Calculated properties

[DFT (r2SCAN)] tetragonal TiNbPdAu (#99) (remark: metallic, and in good metals electrons carry most of the heat): ratio of bulk to shear moduli (K/G) = 2.45, speed of sound (longitudinal) = 4.98 km/s, transverse sound velocity = 2.56 km/s, Debye velocity = 2.87 km/s, Debye temperature θD = 335 K, κL,min = 0.86 W/m·K
[r²SCAN+rVV10] RbTlMgI4 (P21/m): rubidium electric field gradient (Vzz) = -1.45 ×10²¹ V/m², ηQ(Rb) = 0.21, Rb NQCC (absolute value) = 4.69 MHz, position of the highest-frequency peak in the rubidium NQR spectrum = 2.36 MHz, thallium electric field gradient (Vzz) = 7.02 ×10²¹ V/m², ηQ(Tl) = 0.54